Calculated properties

Compound, Method, Remark, Shortest Sn-Sn distance [Å]
β-Sn STGB with boundary plane (501) and tilt axis [010], r²SCAN, r2SCAN puts another bulk phase lower; a lower structure may exist; may depend on the cell's size, 2.95